In5AlAs2Sb4 [P3m1]
functional: DFT-r2SCAN
E_f: -0.3 eV atom⁻¹

SrLa2Ga3 [P4/mmm]
functional: DFT-PBEsol
bulk modulus: 48 GPa

AlAsO4 [Cmcm]
functional: DFT-HSE06
E_f: -2.0 eV atom⁻¹
experiment: AlAsO4 (P3121): formation enthalpy -1431.1 kJ/mol (298.15 K)

InBN2 [P-4m2], at 4.5 GPa
functional: MS-B86bl
computed direct gap Eg,dir: 0.893 eV